DFT results

formula	system	functional	net spin magnetization summed over all Hf sites [electrons]	net spin magnetization summed over all Li sites [electrons]	net spin magnetization summed over all O sites [electrons]	net spin magnetization summed over all Ti sites [electrons]
monoclinic HfO2	nearest-neighbor Ti_{Hf}–Li_{i} pair, -1 charge state, S = 1, near-C1 symmetry	r2SCAN on HSE06 geometries	0.17	0.04	0.29	1.50